{"formula": "InAs (F-43m) with Mg on 1.56% of the In sites (2.8×10²⁰ cm⁻³)", "case": "periodic array of neutral dopants, at the undoped r2SCAN+rVV10 lattice, no spin-orbit coupling", "xc": "LAK on r2SCAN geometries", "remark": "not checked against measurements", "EV − EF (undoped host with the same number of holes in jellium) [eV]": 0.111}
{"formula": "bare α-Al2O3 (0001) substrate", "case": "C atom (in CH3; bonded to 3 H, and to Al of the surface) of reacted AlMe2(OiPr) (split into C4H10AlO (on Al and O) and CH3 (on Al)), at a coverage of 0.73/nm²", "xc": "r2SCAN ΔSCF on r2SCAN+rVV10 geometries", "remark": "not checked against measurements; other products may be lower", "C 1s core-level shift with respect to C bound to 3 H and Al in gaseous dimethylaluminum isopropoxide [eV]": -0.68, "initial-state part of the C 1s shift (relative to C bonded to 3 H and Al in gaseous AlMe2(OiPr)) [eV]": 0.31, "final-state (screening) part of the C 1s shift (relative to C bonded to 3 H and Al in gaseous AlMe2(OiPr)) [eV]": -0.99}
{"formula": "transition state of the gas-phase silylation Ir(EtCp)(chd) + SiH4 → Ir(SiH3)(chd) + EtCpH", "case": "singlet path; EtCpH: 1-ethylcyclopentadiene, chd: 1,3-cyclohexadiene", "xc": "ωB97X-D3(BJ)", "abs(ν_imag) [cm-1]": 728, "Ir–H bond length (additional bond between the reactants) [angstrom]": 1.66, "MBO of the extra Ir–H bond between the two reactants": 0.54, "total Hirshfeld charge of the reactant 1 fragment [e]": 0.14}
{"formula": "a shorted capacitor of tetragonal (P4mm) PbTiO3 (001) between Al(001) electrodes", "case": "17 cation planes thick, ending in PbO, fcc Al strained to fit the film, abrupt single-domain model", "xc": "LDA on r2SCAN+rVV10 geometries", "remark": "not checked against measurements; sensitive to the k-mesh; a band edge is near the Fermi level in r2SCAN+rVV10, so carriers may spill into the film", "Ez in the film (+z along the out-of-plane polarization) [MV/cm]": -1.0}
{"formula": "lone zinc atom on a free-standing one-layer GaS membrane with one missing S atom in the top face", "xc": "rev-vdW-DF2 on r2SCAN+rVV10 geometries", "remark": "the same calculation in r2SCAN+rVV10 missed its lab check; may not be converged", "energy at the top of the pass-through barrier, relative to the atom far from the sheet [eV]": 1.22, "transition-state energy of through-layer migration, adatom on the pristine layer as reference [eV]": 1.33}
{"formula": "α-cristobalite SiO2(101) with 4.9 Q³ silanols/nm²", "case": "surface O atom (bonded to H and Si, and to Al of the adsorbate; 0.1 Å below the adsorbate-free surface's top heavy atom) beside the adsorbed product of the step O-AlMe2* + H2O → O-AlMe(OH)* + CH4 (earlier: AlMe3 monomer binds at O-H and loses Me as CH4), at a coverage of 0.61/nm²", "xc": "r2SCAN+rVV10", "remark": "the product may have lower forms", "O–H bond length [angstrom]": 0.97, "O–Si bond length [angstrom]": 1.69, "O–Al bond length to the adsorbate [angstrom]": 1.98}
{"formula": "AlH(CH3)2* on Al/Ni-terminated NiAl(110)", "xc": "rev-vdW-DF2", "remark": "this method missed its lab check on binding energies", "harmonic free energy of adsorption at 10 Pa and 200 °C [eV]": -0.50, "harmonic free energy of adsorption at 10 Pa and 300 °C [eV]": -0.25, "harmonic free energy of adsorption at 10 Pa and 400 °C [eV]": 0.01}
{"formula": "fourth transition state in the aqueous cleavage of the Si-O bond of Si(OSiH3)F2-OSiH3 (a cluster model of SiO2) by water (helped by HF)", "case": "3 further explicit waters, etchant at 1 mol/L, associative path; at this point: Si-O breaks", "xc": "ωB97M-V/SMD//B3LYP-D4", "Wiberg bond order (WBO) of the silicon–oxygen bond to the leaving group": 0.21, "intrinsic atomic orbital partial charge on the central silicon atom [e]": 2.00, "charge of the departing O atom in the intrinsic atomic orbital basis [e]": -0.87}
{"formula": "GaSb", "sg": "F-43m", "case": "Ge on Ga's site at the coherent twin boundary on (111), a rotation twin, charge +1", "xc": "r2SCAN meta-GGA", "remark": "not checked against measurements", "dopant segregation energy at the site closest to the fault plane, taken from the side of the polar fault with the lower dopant energy, negative values meaning segregation is favored [eV]": -0.015}
{"formula": "Si-N bond breaking by aqueous NH4⁺/HF2⁻ etchant in the Si nitride model cluster Si(NH2)2(OH)-NHSiH3", "case": "associative route in 1 M pre-associated etchant with 3 extra explicit solvent waters", "xc": "ωB97M-V/SMD//B3LYP-D4", "remark": "this method missed its lab check", "relative electronic energy of the pre-reactive complex (separated reactants set to zero) [kJ/mol]": -68.1, "TS1 electronic energy relative to the free reactants (Si-F bond forms) [kJ/mol]": -49.8, "electronic energy of adduct IM1 with respect to the separated reactants [kJ/mol]": -114.4, "Eel(TS2, H transfer) − Eel(separated reactants) [kJ/mol]": -83.4, "E_elec rel. to isolated reactants (2nd intermediate, adduct) [kJ/mol]": -97.0, "E_elec of the Si–F bond-forming transition state TS3 relative to the sum of the isolated reactant energies [kJ/mol]": -68.8}
{"formula": "MoSi2", "sg": "I4/mmm", "case": "free-standing 1.13 nm thick (110) film, 5 atomic layers, with 5.6 N atoms/nm² adsorbed in an ordered layer on the top face, 300 K, current along [1-1-1]", "xc": "r2SCAN meta-GGA", "remark": "not checked against measurements", "ballistic electrical conductance per unit width with a rigid -0.2 eV shift of the Fermi level [G₀/nm]": 2.81, "ballistic electrical conductance per unit width with a rigid -0.1 eV shift of the Fermi level [G₀/nm]": 3.28, "ballistic electrical conductance per unit width with a rigid +0.1 eV shift of the Fermi level [G₀/nm]": 4.17, "ballistic electrical conductance per unit width with a rigid +0.2 eV shift of the Fermi level [G₀/nm]": 4.03}
{"formula": "low-density a-InGaZnO4 (ρ = 5.53 g/cm³)", "case": "Zn atom (bonded to 4 O; 2.93 Å from the defect) at an O vacancy holding one H (charge -1; as H on metal; the missing O was bonded to 1 In, 2 Ga and 1 Zn; nearest metals Ga at 1.8 Å, In at 2.5 Å, Ga at 2.5 Å, Zn at 2.7 Å and Zn at 2.9 Å)", "xc": "r2SCAN meta-GGA", "remark": "not checked against measurements; a learned potential made the glass; it may ionize in a larger cell; metals trap two of the electrons, and in HSE06 such forms are almost never as stable as charge +1; includes a lasting rearrangement of the glass; without the cell's charged background, about 0.2 eV higher per unit of positive charge; with the core hole its sign may differ", "Zn 1s BE shift (initial state only) vs. mean Zn BE of the defect-free film [eV]": -0.33, "Zn 1s BE shift (initial state only, same atom, defective minus pristine) [eV]": -0.31}
{"formula": "the gas-phase insertion MoH2Cp2 + SiF2 → MoH(SiHF2)Cp2", "xc": "ωB97M-V//ωB97X-D3(BJ)", "remark": "this method missed its lab check on activation energies; part of the path wasn't followed, so the barrier may be higher", "relative enthalpy ΔH of the singlet TS at 298 K (separated reactants as zero) [kJ/mol]": 30.8}
{"formula": "single gas-phase pair of neutral Cr and Ni atoms", "case": "pair energy minus the sum of the isolated-atom energies, lowest state found", "xc": "scalar-relativistic LDA", "remark": "not checked against measurements", "interaction energy at a separation of 0.25 Å [eV]": 7329.0, "interaction energy at a separation of 0.3 Å [eV]": 4711.5, "interaction energy at a separation of 0.35 Å [eV]": 3198.7, "interaction energy at a separation of 0.4 Å [eV]": 2271.1, "interaction energy at a separation of 0.45 Å [eV]": 1597.0, "interaction energy at a separation of 0.5 Å [eV]": 1112.3}
{"formula": "amorphous oxide of Ga and Zn in the atomic ratio 5:1", "case": "Ga atom (with a share of the trapped electrons; neighbours O at 1.90, 1.98 and 1.98 Å; nearest metal Ga at 2.58 Å; 1.62 Å from the defect) at an O vacancy (charge 0; the missing O was bonded to 2 Ga and 1 Zn; nearest metals Ga at 1.6 Å, Ga at 1.8 Å, Zn at 2.5 Å, Ga at 3.0 Å and Ga at 3.3 Å)", "xc": "r2SCAN meta-GGA", "remark": "not checked against measurements; a learned potential made the glass; with the core hole its sign may differ", "Ga 1s BE shift (initial state only) vs. mean Ga BE of the defect-free film [eV]": 0.28, "Ga 1s BE shift (initial state only, same atom, defective minus pristine) [eV]": -0.01}
{"formula": "16-formula-unit anatase TiO2 cell containing 2 Ga_Ti and 1 oxygen vacancy (V_O)", "case": "lowest-energy configuration in the search, zero-stress geometry, symmetry P2/m, a ≤ b along the parent anatase axes", "xc": "PBEsol on r2SCAN+rVV10 geometries", "remark": "not checked against measurements; its symmetry isn't settled", "average Born effective charge of O along the a axis [e]": -3.11, "average Born effective charge of O along the b axis [e]": -2.91, "mean cc component of the Born effective charge tensor of O [e]": -2.74}
{"formula": "an isolated pair of neutral Cs and La atoms", "case": "lowest electronic state found, head-on collision, by centre-of-mass energy", "xc": "scalar-relativistic PBE0", "remark": "not checked against measurements", "distance of closest approach at 1 eV [angstrom]": 2.575, "distance of closest approach at 3 eV [angstrom]": 2.353, "distance of closest approach at 10 eV [angstrom]": 2.049, "distance of closest approach at 30 eV [angstrom]": 1.730, "distance of closest approach at 100 eV [angstrom]": 1.369, "distance of closest approach at 300 eV [angstrom]": 1.039}
{"formula": "CH3NCH* on Al/Sc-terminated Al3Sc(111)", "xc": "rev-vdW-DF2", "net Bader charge of the adsorbate [e]": -1.49, "work-function difference between the surface with and without the adsorbate, one adsorbate per 1.16 nm² [eV]": -0.42, "largest harmonic frequency of the adsorbed species [cm-1]": 3000}
{"formula": "hydrogenated amorphous silicon carbide (SiC:H) with 42% H (modelled as Si40C44H60)", "case": "reaction Si-Si + H2O → Si-OH + H-Si of one molecule with one Si-Si bond, at one 2.4 Å bond picked as typical, with the attacked Si bonded to 1 H, 1 C and 2 Si, and the leaving Si to 3 C and 1 Si at angles of 89°, 111° and 119° to the bond", "xc": "transition-state theory on r2SCAN+rVV10", "remark": "not checked against measurements; the glass is a bond-switching model; may be several orders of magnitude too high; no tunnelling or back reaction", "intrinsic rate constant at 25 °C with the molecule in place at the bond (log10 of the value in s⁻¹)": -41.8, "lg r at 25 °C (reaction frequency r per bond in s⁻¹, gas uptake equilibrated at 1 bar)": -41.8}
{"formula": "bare W(110)", "case": "reaction HfCp(NMe2)3 → C11H22HfN3* + H* (by C-H scission; HfCp(NMe2)3 = (cyclopentadienyl)tris(dimethylamido)hafnium) at a full inhibitor layer of butylamine (bound by BuNH2 → C4H10N* + ½ H2; 6.1 per nm²), less one molecule per cell,, 1.48 nm² cell, gas at 10 Pa", "xc": "transition-state theory on r2SCAN+rVV10", "remark": "not checked against measurements; from a constrained structure, not a true saddle; the final products' energy is unknown; the inhibitors move aside, over an unknown barrier; with estimated vibrations", "log10 of the net turnover frequency in s⁻¹ at 150 °C, neglecting competing reactions": -62.6, "log10 of the net turnover frequency in s⁻¹ at 250 °C, neglecting competing reactions": -52.0, "log10 of the net turnover frequency in s⁻¹ at 350 °C, neglecting competing reactions": -44.8}
{"formula": "gaseous Ga(tBu)2", "case": "name: bis(tert-butyl)gallium", "xc": "B2GP-PLYP-D3(BJ)//ωB97X-D3(BJ)", "remark": "not checked against measurements", "vertical ionization energy [eV]": 6.33, "IP_ad [eV]": 5.51, "EA_v [eV]": 0.72, "adiabatic electron affinity [eV]": 1.13, "negative-ion vertical detachment energy [eV]": 1.41}
{"formula": "gas-phase dissociative ionization e⁻ + C2F5CH=CH2 → C2F5 + C2H3⁺ + 2 e⁻", "case": "parent molecule: 3,3,4,4,4-pentafluoro-1-butene", "xc": "PBE0-D3(BJ)//ωB97X-D3(BJ)", "thermochemical threshold Eth(0 K) [eV]": 13.05}
{"formula": "a-InGaZnO (In:Ga:Zn = 3:1:2)", "case": "O atom (bonded to 4 Zn; 3.54 Å from the defect) at an O vacancy (charge +2; the missing O was bonded to 2 In and 2 Zn; nearest metals Zn at 1.9 Å, In at 2.2 Å, In at 2.3 Å, Zn at 2.5 Å and In at 3.6 Å)", "xc": "LAK on r2SCAN geometries", "remark": "such values missed their lab check; a learned potential made the glass", "¹⁷O C_Q [MHz]": -3.05}
{"formula": "clean (0001) facet of Ru", "case": "reaction HfCl4 → HfCl3* + Cl* at a full inhibitor layer of pentanenitrile (bound by BuCN → C5H8N* + ½ H2; 2.5 per nm²), less one molecule per cell,, surface cell area 1.57 nm², p = 10 Pa", "xc": "transition-state theory on rev-vdW-DF2//r2SCAN+rVV10", "remark": "not checked against measurements; other bonds change too; the product can fall back, so it assumes a further step that takes 1 s; with estimated vibrations", "log10 of the net turnover frequency in s⁻¹ at 150 °C, neglecting competing reactions": -1.6, "log10 of the net turnover frequency in s⁻¹ at 250 °C, neglecting competing reactions": -1.2, "log10 of the net turnover frequency in s⁻¹ at 350 °C, neglecting competing reactions": -0.9}
{"formula": "the reaction CN* → C* + N* on Mo(110) precovered with 10.7 O per nm²", "case": "1.12 nm² cell", "xc": "r2SCAN+rVV10//rev-vdW-DF2", "remark": "the same calculation in rev-vdW-DF2 missed its lab check on clean surfaces' barriers; the layer has a lower arrangement that the search missed; the barrier may be far too high, as the path may not begin at the reactant's lowest pose; the surface itself rearranges; the layer rearranges into a higher form than its reference, and a lower one may exist", "ETS − EIS, with the adsorbed reactant as initial state [eV]": 1.59, "ΔEa,app (covered − clean), with gas-phase reference states [eV]": 0.88}
{"formula": "dissociative electron ionisation of an isolated PHF molecule into PH⁺, atomic fluorine and 2 outgoing electrons", "xc": "r2SCAN-D4//ωB97X-D3(BJ)", "remark": "not checked against measurements", "thermochemical threshold Eth(0 K) [eV]": 15.06}
{"formula": "bond scission in adsorbed SiN(CH3)2 yielding N(CH3)2* + Si* on the Co/Si termination of CoSi(100)", "xc": "harmonic transition-state theory on optB88-vdW//rev-vdW-DF2", "remark": "the same calculation in rev-vdW-DF2 missed its lab check on barriers; no saddle was found on the path", "base-10 logarithm of the forward reaction rate constant in s⁻¹ at 200 °C": 11.5, "base-10 logarithm of the forward reaction rate constant in s⁻¹ at 300 °C": 12.0, "base-10 logarithm of the forward reaction rate constant in s⁻¹ at 400 °C": 12.4, "log10 of the reverse reaction rate per site in s⁻¹ at unit coverages and 300 °C": 10.0}
{"formula": "HCHO on Si-terminated Mo3Si(110)", "xc": "optB88-vdW//rev-vdW-DF2", "remark": "the same calculation in rev-vdW-DF2 missed its lab check on binding energies", "harmonic free energy of adsorption at 10 Pa and 200 °C [eV]": -0.01, "harmonic free energy of adsorption at 10 Pa and 300 °C [eV]": 0.24, "harmonic free energy of adsorption at 10 Pa and 400 °C [eV]": 0.50}
{"formula": "electron-attachment-induced CO loss from gas-phase Mo(CO)3(PH3) giving Mo(CO)2(PH3)⁻", "xc": "ωB97M-V//ωB97X-D3(BJ)", "remark": "not checked against measurements", "thermochemical threshold Eth(0 K) [eV]": 1.01}
{"formula": "GaN (wurtzite), Sb content 8.33% of cation sites", "case": "zero external stress, single Ga44Sb4N48 SQS cell, lowest-lying free (unconstrained) switching path found, 48-f.u. cell", "xc": "HSE06 on r2SCAN+rVV10 geometries", "remark": "the saddle is unconfirmed", "calculated bandgap energy (at the transition state) [eV]": 1.32}
{"formula": "Al4Ca", "sg": "#139", "case": "0.2 atomic percent excess calcium", "xc": "r2SCAN + transition-state theory with r2SCAN vibrations", "remark": "this method missed its lab check on diffusion in compounds; a lower path may exist", "local Arrhenius slope −kB ∂ln D/∂(1/T) at 300 °C for net-transport, non-tracer D of whole formula units along c [eV]": 2.37, "log10 of the mass-transport (not tracer) diffusion coefficient of whole formula units in cm²/s at 100 °C along the c axis": -32.6, "log10 of the mass-transport (not tracer) diffusion coefficient of whole formula units in cm²/s at 300 °C along the c axis": -21.5, "log10 of the mass-transport (not tracer) diffusion coefficient of whole formula units in cm²/s at 400 °C along the c axis": -18.4, "D0 for net transport of whole formula units (not tracer), ∥ c [cm²/s]": 0.2, "pressure-derived activation volume Va of the formula-unit mass-transport diffusivity (non-tracer), along [001] [atomic volumes]": 0.83}
{"formula": "the gas-phase reaction Ag(OMe) → Ag + OMe", "xc": "ωB97M-V//PBE0-D3(BJ)", "remark": "not checked against measurements", "ΔH_diss(298 K) of the bond [kJ/mol]": 175.5, "ΔG (298 K, 1 bar) [kJ/mol]": 142, "ΔG (500 K, 1 bar) [kJ/mol]": 119, "ΔG (700 K, 1 bar) [kJ/mol]": 96}